Computed values

Calculations on W$_{2}$Nb$_{2}$C$_{3}$ (space group C2/m) with r²SCAN yield a mean distance from the W site to its 4 nearest neighbours of 2.140 Å.